Computed values

Q: What does r²SCAN+rVV10 give for LiGa2VN4 (space group Pmn21, no. 31) (partner: Ag(001))?
A: The r2SCAN+rVV10 work of adhesion Wad with Ag(001) is 1.03 J m-2, the Wad/W_coh with Ag(001) (r²SCAN+rVV10) is 0.40 and the r2SCAN+rVV10 interfacial energy with Ag(001) is 1.75 J m-2.

Task: estimate the r²SCAN+rVV10 result for 3R-copper gallium oxide (partner: Ag(001), face: (0 0 1)).
Answer: r2SCAN+rVV10 work of adhesion Wad with Ag(001) 2.45 J m-2, Wad/W_coh with Ag(001) (r²SCAN+rVV10) 0.96 and r2SCAN+rVV10 interfacial energy with Ag(001) 1.27 J m-2